formula	symmetry	system	method	remark	thermopower S with 1e+18 carriers/cm³ at 300 K [μV K⁻¹]	thermopower S with 1e+19 carriers/cm³ at 300 K [μV K⁻¹]	thermopower S with 1e+20 carriers/cm³ at 300 K [μV K⁻¹]	thermopower S with 1e+21 carriers/cm³ at 300 K [μV K⁻¹]
GaBe2CuS4	I-42m	holes	r2SCAN + spin-orbit coupling	-	612	415	228	97
Sr4Zn3F14	P-62m	holes	r2SCAN + spin-orbit coupling	The holes are so heavy that they may hop rather than move in bands, which the calculation assumes	818	620	422	222
La3AsS6	Cmc21	holes	r2SCAN + spin-orbit coupling	-	611	413	222	61
BaMg2Si2O7	C2/c	holes	HSE06 + spin-orbit coupling	The holes are so heavy that they may hop rather than move in bands, which the calculation assumes	722	523	325	133
Ni9Ti2Zr	R-3m	holes	r2SCAN + spin-orbit coupling	The undoped crystal's own electrons and holes change the coefficient by 10 μV/K or more up to 10²¹ per cm³ at 300 K, up to 10²¹ at 600 K and up to 10²¹ at 900 K, and the second set's often at heavier doping and lower temperature too. Those values, of which some even have their sign reversed, hang on the overlap, and on giving electrons and holes the same relaxation time. HSE06 gives these bands no gap	-15	-15	-14	5
Rb2SiS3	C2/m	electrons	HSE06 + spin-orbit coupling	-	-505	-309	-131	-32
NZP-type SrTi4P6O24	-	electrons	r2SCAN + spin-orbit coupling	The electrons are so heavy that they may hop rather than move in bands, which the calculation assumes	-805	-606	-408	-208
alpha-magnesium antimonide	-	electrons	HSE06 + spin-orbit coupling	-	-467	-275	-115	-38